HoRu2SiC [Cmcm] / PBEsol / line resistivity at 8 nm linewidth and 300 K (square cross-section): 40.1 μΩ·cm